Calculated properties

Crystal, Symmetry, Case, Method, Result
CaTa2O6, C2/m, -, PBEsol, "lowest optical phonon frequency at Γ (imaginary shown as negative) 113.9 cm^-1; relative permittivity εr (electronic contribution, averaged over directions) 4.003; isotropic average of the lattice thermal conductivity tensor at room temperature 6.547 W m-1 K-1; directionally averaged lattice thermal conductivity at room temperature without isotope scattering 6.560 W m-1 K-1; n_avg (long-wavelength limit, mean over directions) 2.001"
AsInS4, "I-4, #82", -, r²SCAN, lowest optical phonon frequency at Γ (imaginary shown as negative) 76.53 cm^-1; isotropic average of the lattice thermal conductivity tensor at room temperature 2.731 W m-1 K-1; κ_lat ⊥ c at room temperature 2.377 W m-1 K-1; lattice contribution to the c-axis thermal conductivity at room temperature 3.439 W m-1 K-1; directionally averaged lattice thermal conductivity at room temperature without isotope scattering 2.742 W m-1 K-1
PbHgSSe, P3m1, -, PET-OMAD-S (machine-learned potential), lowest optical phonon frequency at Γ (imaginary shown as negative) 35.17 cm^-1
CuC2NH2Br, "P-1, #2", under biaxial strain of -2.4% in the (010) plane, HSE06+D3(BJ), lowest optical phonon frequency at Γ (imaginary shown as negative) 44.83 cm^-1
lanthanum dititanate, "C2/m, #12", -, r²SCAN, "lowest optical phonon frequency at Γ (imaginary shown as negative) 76.93 cm^-1; relative permittivity εr (electronic contribution, averaged over directions) 3.858; n_avg (long-wavelength limit, mean over directions) 1.964"
CdI2-type hafnium(IV) sulfide, -, -, PET-OMat-S+D3(BJ) (machine-learned potential), lowest optical phonon frequency at Γ (imaginary shown as negative) 141.0 cm^-1
MgSe4Zn3, "Pm, #6", -, r²SCAN, "lowest optical phonon frequency at Γ (imaginary shown as negative) 52.75 cm^-1; relative permittivity εr (electronic contribution, averaged over directions) 5.734; n_avg (long-wavelength limit, mean over directions) 2.395"
CaYAgGa, F-43m, -, PBEsol, lowest optical phonon frequency at Γ (imaginary shown as negative) 77.20 cm^-1; dimensionless electron–phonon coupling λel-ph 0.510; mean free path le of conduction electrons at room temperature 4.574 nm